tetragonal Ta₂MoRh₉ [#123], point defect Va(Mo)⁰, 48-atom cell; DFT (r2SCAN); mean outward shift of the defect site's first shell of neighbours 0.011 Å; largest shift of a host atom 0.088 Å
hexagonal MgCdZnO₃ [#186], point defect Va(Zn)⁰, 48-atom cell; DFT (r2SCAN); mean outward shift of the defect site's first shell of neighbours 0.204 Å; largest shift of a host atom 0.271 Å
NaLaCoWO6 [P21/m], neutral Co vacancy, 40-atom cell; DFT (r2SCAN); mean outward shift of the defect site's first shell of neighbours 0.110 Å; largest shift of a host atom 0.284 Å
trigonal PdAg₅Sn₂ [#156], point defect Va(Pd)⁰, 32-atom cell; DFT (PBEsol); mean outward shift of the defect site's first shell of neighbours -0.042 Å; largest shift of a host atom 0.092 Å
monoclinic Ti₃SiO₈ [#10], point defect Va(Ti)⁰ (site 1 of 2), 48-atom cell; DFT (r2SCAN); mean outward shift of the defect site's first shell of neighbours 0.133 Å; largest shift of a host atom 0.266 Å
hexagonal CaYPd₄Ga₂ [#187], point defect Y(Ga)⁰, 32-atom cell; DFT (r2SCAN); mean outward shift of the defect site's first shell of neighbours 0.122 Å; largest shift of a host atom 0.168 Å
monoclinic CsAuZnSe₂ [#12], point defect Va(Cs)⁰, 30-atom cell; DFT (r2SCAN); mean outward shift of the defect site's first shell of neighbours 0.003 Å; largest shift of a host atom 0.288 Å
trigonal ordered NbSnS₃.₅Se₀.₅ [#156], point defect Va(S)⁰ (site 6 of 7), 36-atom cell; r²SCAN+D3(BJ); mean outward shift of the defect site's first shell of neighbours 0.375 Å; largest shift of a host atom 0.412 Å
tetragonal ordered Mg₀.₁₂₅Cd₀.₁₂₅Hg₀.₇₅S [#111], point defect S(Hg)⁰ (site 2 of 3), 32-atom cell; hybrid DFT (HSE06); mean outward shift of the defect site's first shell of neighbours -0.037 Å; largest shift of a host atom 1.144 Å
monoclinic NbTi₃O₈ [#8], point defect Va(O)⁰ (site 3 of 8), 36-atom cell; DFT (r2SCAN); mean outward shift of the defect site's first shell of neighbours -0.003 Å; largest shift of a host atom 0.167 Å
trigonal Pt₃TeS₂Se₃ [#156], point defect Va(Se)⁰ (site 3 of 3), 36-atom cell; r²SCAN+D3(BJ); mean outward shift of the defect site's first shell of neighbours 0.019 Å; largest shift of a host atom 0.088 Å
monoclinic ordered InAs₀.₄Sb₀.₆ [#8], point defect In(Sb)⁰ (site 1 of 2), 30-atom cell; DFT (r2SCAN); mean outward shift of the defect site's first shell of neighbours -0.038 Å; largest shift of a host atom 0.098 Å